Calculated properties

## Nb$_{10}$Pb$_7$ (space group P$\bar{3}$1m, #162), -2.4% biaxial strain in the (0001) plane
AM05 results
N(E) within ~0.4 eV of E$_F$: 0.701 states/eV per atom

## TaNb$_2$MoW$_{12}$ (space group Fmmm, #69), at 16 GPa
r2SCAN results
N(E) within ~0.4 eV of E$_F$: 0.391 states/eV per atom